DFT results

Compound	System	Method	Remark	Bond dissociation enthalpy at 298 K [kJ/mol]	Reaction entropy at 298 K and 1 bar [J/(mol K)]
gas-phase reaction SbCl3(py) → SbCl3 + pyridine	py: pyridine	PBE0-D3(BJ)	not checked against measurements	50.1	151
gas-phase reaction Mg(iBu)2 → Mg(iBu) + iBu	-	PBE0-D3(BJ)	not checked against measurements	229.2	189